{"compound": "GaN", "system": "Fe–Ge defect pair (Fe(Ga)–Ge(Ga)), most stable configuration of each charge state", "method": "HSE06", "remark": "not checked against measurements", "ΔV_rel (q = +1, EF = EV) [Å3]": 0.1, "relaxation volume (charge state +1, electron reservoir at the CBM) [Å3]": 6.2, "strain derivative of the defect formation energy, dE_f/dε, for biaxial tension in the (001) plane, q = +1, EF at the VBM [meV/%]": -29, "strain derivative of the defect formation energy for uniaxial stress along [100] (tensile strain positive), charge state +1, EF at the VBM, minimum over defect orientations [meV/%]": -11, "max. dE_f/dε over orientations (uniaxial stress ∥ [100], tensile ε > 0, q = +1, EF = E_VBM) [meV/%]": -8}
{"compound": "Si", "system": "Pt–Se defect pair (Pt(Si)–Se(Si)), most stable configuration of each charge state", "method": "HSE06", "ΔV_rel (q = +2, EF = EV) [Å3]": 2.6, "relaxation volume (charge state +2, electron reservoir at the CBM) [Å3]": -3.1, "strain derivative of the defect formation energy, dE_f/dε, for biaxial tension in the (001) plane, q = +2, EF at the VBM [meV/%]": -20, "strain derivative of the defect formation energy for uniaxial stress along [110] (tensile strain positive), charge state +2, EF at the VBM, minimum over defect orientations [meV/%]": -72, "max. dE_f/dε over orientations (uniaxial stress ∥ [110], tensile ε > 0, q = +2, EF = E_VBM) [meV/%]": 54}